At the r²SCAN level, an O atom (of a hydroxyl; neighbours Ga at 1.93 Å (which has 5 O), Zn at 1.93 Å (4 O); H at 0.966 Å; 0.97 Å from the defect) at interstitial H (charge -1; as a hydroxyl; nearest metals Zn at 2.4 Å, Ga at 2.4 Å, Zn at 2.6 Å, Ga at 2.9 Å and Zn at 3.2 Å) in amorphous 1:3:6 indium-gallium-zinc oxide (remark: such values missed their lab check; a learned potential made the glass; it may ionize in a larger cell; metals trap two of the electrons, and in HSE06 such forms are almost never as stable as charge +1; the sign means little, as η is near 1) shows a nuclear quadrupole coupling constant C_Q of ¹⁷O of 7.43 MHz and an electric field gradient asymmetry parameter of 0.84.
According to HSE06 on r²SCAN geometries, an O atom (bonded to 2 In and 2 Ga; 3.90 Å from the defect) at an O vacancy (charge +2; the missing O was bonded to 1 In, 2 Ga and 1 Zn; nearest metals Ga at 2.1 Å, In at 2.2 Å, Ga at 2.3 Å, Zn at 2.4 Å and Ga at 3.6 Å) in amorphous InGaZnO4 (cooled at 270 K/ps) (remark: such values missed their lab check; a learned potential made the glass) has a nuclear quadrupole coupling constant C_Q of ¹⁷O of 1.91 MHz.
According to r²SCAN with semicore states, an O atom (bonded to 1 In and 2 Zn at 1.89 to 2.12 Å) in amorphous ternary oxide containing indium and zinc in a mole ratio of 1 to 3 (defect-free, melt-quenched sample 4) (remark: such values missed their lab check; a learned potential made the glass) has a nuclear quadrupole coupling constant C_Q of ¹⁷O of -3.68 MHz.
According to r²SCAN with semicore states, an O atom (bonded to 1 In and 3 Zn at 1.93 to 2.10 Å) in amorphous 5:1:6 indium-gallium-zinc oxide (defect-free, melt-quenched sample 1) (remark: such values missed their lab check; a learned potential made the glass) has a nuclear quadrupole coupling constant C_Q of ¹⁷O of 2.37 MHz.
According to LAK on r²SCAN geometries, an O atom (bonded to 1 In, 1 Ga and 2 Zn at 1.89 to 2.15 Å) in amorphous In-Ga-Zn oxide (In:Ga:Zn = 1:1:2) (defect-free, quenched sample 2) (remark: such values missed their lab check; a learned potential made the glass) has a nuclear quadrupole coupling constant C_Q of ¹⁷O of 2.34 MHz.
According to r²SCAN, an O atom (bonded to 2 In and 1 Ga at 1.82 to 2.23 Å) in amorphous 3:1:1 indium-gallium-zinc oxide (defect-free, melt-quenched sample 4) (remark: such values missed their lab check; a learned potential made the glass; the sign means little, as η is near 1) has a nuclear quadrupole coupling constant C_Q of ¹⁷O of 3.09 MHz and an electric field gradient asymmetry parameter of 0.93.
At the HSE06 on r²SCAN geometries level, an O atom (bonded to 4 In; 2.49 Å from the defect) at an O vacancy (charge +2; the missing O was bonded to 3 In; nearest metals In at 2.1 Å, In at 2.3 Å, In at 2.5 Å, In at 2.9 Å and In at 3.4 Å) in amorphous In-Ga-Zn oxide (In:Ga:Zn = 10:1:1) (remark: such values missed their lab check; a learned potential made the glass; the sign means little, as η is near 1) shows a nuclear quadrupole coupling constant C_Q of ¹⁷O of -1.29 MHz.
According to r²SCAN, an O atom (bonded to 3 Ga at 1.88 to 1.92 Å) in amorphous ternary oxide containing indium and gallium in a mole ratio of 1 to 2 (defect-free, melt-quenched sample 2) (remark: such values missed their lab check; a learned potential made the glass) has a nuclear quadrupole coupling constant C_Q of ¹⁷O of 6.11 MHz and an electric field gradient asymmetry parameter of 0.22.
According to r²SCAN, an O atom (bonded to 1 In and 2 Ga; 3.14 Å from the defect) at an O vacancy (charge 0; the missing O was bonded to 2 In and 1 Ga; nearest metals In at 1.8 Å, In at 2.3 Å, Ga at 3.0 Å, Ga at 3.1 Å and Ga at 3.3 Å) in amorphous ternary oxide containing indium and gallium in a mole ratio of 1 to 1 (remark: such values missed their lab check; a learned potential made the glass) has a nuclear quadrupole coupling constant C_Q of ¹⁷O of 5.43 MHz and an electric field gradient asymmetry parameter of 0.86.
According to r²SCAN, an O atom (bonded to 2 In and 2 Zn; 2.86 Å from the defect) at interstitial H (charge -1; as H on metal; nearest metals In at 2.0 Å, In at 2.0 Å, Zn at 2.4 Å, Zn at 2.8 Å and In at 3.6 Å) in amorphous 5:1:3 indium-gallium-zinc oxide (remark: such values missed their lab check; a learned potential made the glass; usually not the lowest form at this charge) has a nuclear quadrupole coupling constant C_Q of ¹⁷O of 1.90 MHz and an electric field gradient asymmetry parameter of 0.16.
According to HSE06 on r²SCAN geometries, an O atom (bonded to 1 In, 1 Ga and 1 Zn at 1.84 to 2.14 Å) in amorphous In-Ga-Zn oxide (In:Ga:Zn = 2:1:1) (defect-free, quenched sample 3) (remark: such values missed their lab check; a learned potential made the glass) has a nuclear quadrupole coupling constant C_Q of ¹⁷O of -3.61 MHz.
According to LAK on r²SCAN geometries, an O atom (bonded to 3 In and 1 Zn; 2.46 Å from the defect) at an O vacancy holding two H (charge +2; as one H on metal and a hydroxyl; the missing O was bonded to 3 In and 1 Ga; nearest metals In at 2.2 Å, In at 2.2 Å, In at 2.3 Å, Ga at 2.4 Å and In at 3.1 Å) in amorphous 4:1:1 indium-gallium-zinc oxide (remark: such values missed their lab check; a learned potential made the glass) has a nuclear quadrupole coupling constant C_Q of ¹⁷O of 3.27 MHz.
At the HSE06 on r²SCAN geometries level, an O atom (bonded to 1 In and 3 Zn at 1.92 to 2.09 Å) in amorphous ternary oxide containing indium and zinc in a mole ratio of 1 to 1 (defect-free, melt-quenched sample 3) (remark: such values missed their lab check; a learned potential made the glass) shows a nuclear quadrupole coupling constant C_Q of ¹⁷O of -2.15 MHz.
At the LAK on r²SCAN geometries level, an O atom (bonded to 2 In and 1 Ga; 2.92 Å from the defect) at an O vacancy holding one H (charge +1; as H on metal; the missing O was bonded to 2 In and 2 Ga; nearest metals Ga at 2.0 Å, In at 2.1 Å, Ga at 2.3 Å, In at 2.7 Å and Ga at 3.3 Å) in amorphous ternary oxide containing indium and gallium in a mole ratio of 3 to 1 (remark: such values missed their lab check; a learned potential made the glass) shows a nuclear quadrupole coupling constant C_Q of ¹⁷O of 5.43 MHz.
According to LAK on r²SCAN geometries, an O atom (bonded to 1 In and 2 Ga; 2.97 Å from the defect) at interstitial H (charge +1; as a hydroxyl; nearest metals Zn at 2.5 Å, Zn at 2.5 Å, In at 2.5 Å, Ga at 2.8 Å and Ga at 2.8 Å) in amorphous 4:2:3 indium-gallium-zinc oxide (remark: such values missed their lab check; a learned potential made the glass) has a nuclear quadrupole coupling constant C_Q of ¹⁷O of 5.23 MHz.
According to HSE06 on r²SCAN geometries, an O atom (bonded to 3 Ga; to 3 Ga and 1 Zn without the defect; 3.94 Å from the defect) at interstitial H (charge -1; as H on metal; nearest metals Zn at 1.9 Å, In at 1.9 Å, Ga at 2.6 Å, In at 2.8 Å and Zn at 2.8 Å) in amorphous 1:3:2 indium-gallium-zinc oxide (remark: such values missed their lab check; a learned potential made the glass; usually not the lowest form at this charge; includes a lasting rearrangement of the glass) has a nuclear quadrupole coupling constant C_Q of ¹⁷O of 5.09 MHz.